According to r2SCAN meta-GGA, YMoN3 (Ama2) (300 K) has a frequency below which heat is carried in 100 nm grains (50%) of 95 cm-1 and a frequency below which heat is carried in 100 nm grains (90%) of 313 cm-1.
At the r2SCAN meta-GGA level, Cu2FeInSe4 (I-42m) (300 K) shows a cubic forces at classical thermal displacements percent of harmonic of 23, a four phonon percent of heat carrying phonons scattering of 18 and a tunnelling percent of conductivity of 1.
At the r2SCAN meta-GGA level, SrRhGe3 (I4mm) shows a rms displacement along one axis at 298 K (Sr) of 0.092 Å, a rms displacement along one axis at 298 K (Rh) of 0.076 Å and a rms displacement along one axis at 298 K (Ge) of 0.093 Å.
At the r2SCAN+U level, BaDy2NiO5 (Immm) (remark: without LO-TO splitting) shows a top optical phonon of 776 cm⁻¹.
At the r2SCAN and r2SCAN+rVV10 level, Mg4Se3S (Pmn21) (remark: signs depend on the cell's orientation) shows an ions' part of the Pockels coefficient (r33) of -1.41 pm/V, an ions' part of the Pockels coefficient (r13) of 0.49 pm/V, an ions' part of the Pockels coefficient (r23) of 0.49 pm/V, an ions' part of the Pockels coefficient (r42) of 0.42 pm/V and an ions' part of the Pockels coefficient (r51) of 0.41 pm/V.
At the HSE06 + SOC level, n-type conduction in Ta2Ru3Sn2 (R3m) shows a Seebeck coefficient at 600 K (doping 1e+18 per cm³) of -547 μV/K, a Seebeck coefficient at 600 K (doping 1e+19 per cm³) of -351 μV/K, a Seebeck coefficient at 600 K (doping 1e+20 per cm³) of -168 μV/K and a Seebeck coefficient at 600 K (doping 1e+21 per cm³) of -58 μV/K.
At the r2SCAN meta-GGA level, Rb2Pt(IO3)6 (R-3) (300 K) shows a lattice thermal conductivity of 1.4 W/(m K), an isotopically pure lattice thermal conductivity of 1.4 W/(m K), a lattice thermal conductivity in 100 nm grains of 1.1 W/(m K), a lattice thermal diffusivity of 0.67 mm²/s, an isochoric heat capacity of 2.02 MJ/(m³ K) and a heat capacity weighted anharmonic linewidth percent of frequency of 2.7.
According to HSE06 + SOC, n-type conduction in CaMgS2 (R-3m) has a highest power factor over relaxation time (300 K) of 10 ×10¹⁰ W/(m K² s), a highest power factor over relaxation time (600 K) of 29 ×10¹⁰ W/(m K² s) and a highest power factor over relaxation time (900 K) of 51 ×10¹⁰ W/(m K² s).
At the r2SCAN+rVV10 level, ScSiTe3 (P-31m) shows a vibrational free energy (50 K) of 30 meV/atom, a vibrational free energy (100 K) of 24 meV/atom, a vibrational free energy (200 K) of 1 meV/atom, a vibrational free energy (298 K) of -33 meV/atom, a vibrational free energy (600 K) of -179 meV/atom and a vibrational free energy (1000 K) of -433 meV/atom.
According to r2SCAN and PBEsol+U, MgV2Se4 (C2/m) has a static permittivity of 24.0.
According to HSE06 hybrid DFT, Sr2SnVO6 (P21/c) has an electronic permittivity of 4.49, a refractive index of 2.12, a birefringence of 0.044, a reflectance below the gap of 0.129 and an electronic polarisability of 15.9 Å³ per formula unit.
According to GGA-PBEsol, MnNi5 (Cmmm) has a plasma energy (carriers by spin, majority) of 4.1 eV, a states at Fermi level (carriers by spin, majority) of 0.40 per eV per atom, an electron phonon coupling lambda (carriers by spin, majority) of 0.12, a transport electron phonon coupling (carriers by spin, majority) of 0.13, a plasma energy (carriers by spin, minority) of 2.5 eV and a states at Fermi level (carriers by spin, minority) of 0.59 per eV per atom.
At the r2SCAN meta-GGA level, Ca2HfSnO6 (P2_1/c) (300 K) shows a lattice thermal conductivity (a) of 5.8 W/(m K), a lattice thermal conductivity (b) of 5.7 W/(m K) and a lattice thermal conductivity (c) of 5.9 W/(m K).
According to r2SCAN + SOC, Ca3TeS2 (P-3m1) has a undoped conductivity over relaxation time (900 K) of 0.0022 ×10¹⁸ per Ω m s.
According to r2SCAN meta-GGA, ZrSnTe (P4/nmm) has a percent change of axes for 1 percent of volume (a) of 0.33 and a percent change of axes for 1 percent of volume (c) of 0.34.
According to r2SCAN + SOC, BaAuSeF (Cmme) has a undoped Seebeck coefficient (900 K) of 104 μV/K.